CmTe2O5Br [I4/mmm, no. 139] by r2SCAN+rVV10 => conduction-band density-of-states effective mass 1.6 mₑ, effective density of states for electrons at room temperature 5.3e+19 cm^-3, E(next same-spin CB) − E(lowest CB) 0.26 eV, effective mass of holes 1.6 mₑ, valence band DOS mass 7.7 mₑ, NV (300 K) 5.4e+20 cm^-3